HSE06 run on Si, Te–F defect pair (Te_Si–Fᵢ) finished: net spin moment (charge +1) = 0 μB, net spin moment (charge 0) = 1 μB
HSE06 run on monoclinic O₂Zr, Cl–Sc defect pair (ClO–ScZr) finished: net spin moment (charge +2) = 0 μB, net spin moment (charge 0) = 0 μB, net spin moment (charge -1) = 1 μB